Simulation summary

PBEsol predicts that CoFePt2Ni4 (No. 47) has a magnetic moment of 1.03 μ_B/atom.